{"formula": "threefold vacancy in HfO2, 5 nm on 3 nm of SiO2", "xc": "HSE06 defect levels and relaxation energies in a Poisson and trap-rate device model", "memory window [V]": 4.93, "log10 of the retention time in s": 5.73, "log10 of the erase time in s": -0.391}